DFT results

| Formula | System | Functional | Remark | Difference in gas-referenced transition-state energy between the covered and clean surfaces (covered − clean) [eV] |
|---|---|---|---|---|
| reaction SiH₂I₂* → SiH₂I* + I* on Si-terminated CoSi₂(111) precovered with 1.3 iPr-amd per nm² | 1.49 nm² cell, iPr-amd: N,N'-diisopropylacetamidinate | RPBE//rev-vdW-DF2 | the clean surface's cell may differ in width; it binds differently on the clean surface | 1.03 |
| SiH₄* → SiH₃* + H* on F-precovered, Si-terminated NbSi₂(101̄2) (16.3 F/nm²) | cell cross-section 1.53 nm^2 | RPBE//rev-vdW-DF2 | the layer has a lower arrangement that the search missed; the surface itself rearranges; the layer rearranges into a higher form than its reference, and a lower one may exist; may include a further rebuilding of the surface; it binds differently on the clean surface | 2.47 |
| O₂* dissociation to 2 O* on Rh(111) + 1.3 hfac/nm² | 1.57 nm² cell, hfac: hexafluoroacetylacetonate | RPBE//rev-vdW-DF2 | the clean surface's cell may differ in width | 0.05 |
| reaction Mo(CH2CHCH2)Cp(CO)2* → MoCp(CO)2* + CH2CHCH2* on Mo(110) precovered with 11.4 O per nm² | cell cross-section 1.75 nm^2 | optB88-vdW//rev-vdW-DF2 | the same calculation in rev-vdW-DF2 missed its lab check on clean surfaces' barriers; the layer has a lower arrangement that the search missed; the layer rearranges into a higher form than its reference, and a lower one may exist; the clean surface's value is doubtful | 3.65 |
| reaction Ni(CH2CHCH2)(Cp)* → Ni(cyclo[CCHCHCHCH])(CH2CHCH2)* + H* on Ni-terminated δ-Ni2Si(100) (axes b < a < c) precovered with 13.4 Si per nm² | cell cross-section 1.05 nm^2 | r2SCAN+rVV10//rev-vdW-DF2 | the same calculation in rev-vdW-DF2 missed its lab check on clean surfaces' barriers; the surface itself rearranges; DFT didn't follow the whole path; it binds differently on the clean surface | 0.68 |
| reaction Ru(PhEt)(chd)* → Ru(cyclo[C(CH2CH2)CHCHCHCHCH])(chd)* + H* on Ru(10-15) precovered with 11.8 H per nm² | 1.69 nm² cell, PhEt: ethylbenzene, chd: 1,3-cyclohexadiene | optB88-vdW//rev-vdW-DF2 | the same calculation in rev-vdW-DF2 missed its lab check on clean surfaces' barriers | 2.23 |
| surface reaction SiHCl₃(ad) → SiCl₃(ad) + H(ad) on the Si termination of C54-TiSi₂(111) in the presence of 8.8 preadsorbed Br atoms per nm² | cell cross-section 1.36 nm^2 | r2SCAN+rVV10//rev-vdW-DF2 | the same calculation in rev-vdW-DF2 missed its lab check on clean surfaces' barriers; the layer has a lower arrangement that the search missed; the surface itself rearranges; the search may have missed a lower arrangement of the layer; may include a further rebuilding of the surface; the layer is metastable; the clean surface's value is doubtful | 1.87 |
| Ir(acac)3* → Ir(CH₃C(O)CC(CH₃)O)(acac)2* + H* step on Ir(211) with 5.5 H per 100 Å² preadsorbed | 1.82 nm² cell, acac: acetylacetonate | RPBE//rev-vdW-DF2 | - | 0.73 |
| reaction SiH3CH3* → CH3* + SiH3* on Si-terminated MnP-type RhSi(011) (axes b < a < c) precovered with 4.4 PF3 per nm² | cell cross-section 1.58 nm^2 | RPBE//rev-vdW-DF2 | only an estimate, as no saddle converged; it binds differently on the clean surface | 1.10 |
| reaction Mo((CH3)3CN)2(N(CH3)2)2* → Mo((CH3)3CN)2(CH3NCH2)(N(CH3)2)* + H* on Si-terminated tetragonal MoSi2(112) precovered with 3.6 I per nm² | cell cross-section 1.65 nm^2 | RPBE//rev-vdW-DF2 | it binds differently on the clean surface | 0.83 |
| SiH₂Cl₂(ads) → SiHCl₂(ads) + H(ads) on WSi₂(112) (tetragonal, Si termination, W precoverage 18.5 nm⁻²) | cell cross-section 1.24 nm^2 | rev-vdW-DF2 | this method missed its lab check on clean surfaces' barriers; the layer is metastable; only an estimate, as no saddle converged; a reactant or product has no intact minimum; it binds differently on the clean surface; further bonds break past the saddle | -3.64 |
| SiH₂I₂* → SiH₂I* + I* on the Si-terminated TaSi₂(101̄2) surface with 3.9 N(CH₃)₂/nm² preadsorbed | cell cross-section 1.53 nm^2 | RPBE//rev-vdW-DF2 | the layer rearranges into a higher form than its reference, and a lower one may exist; only an estimate, as no saddle converged; it binds differently on the clean surface | 2.53 |